formula & system & functional & remark & NQCC C_Q for ¹⁷O [MHz] \\
\hline
InGaZnO4 in the amorphous phase & O atom (bonded to 1 In, 2 Ga and 1 Zn; 3.66 Å from the defect) at interstitial H (charge -1; as H on metal; nearest metals Zn at 1.6 Å, Ga at 1.7 Å, Zn at 3.0 Å, Zn at 3.2 Å and Ga at 3.3 Å) & HSE06 on r²SCAN geometries & such values missed their lab check; a learned potential made the glass; usually not the lowest form at this charge & -3.29 \\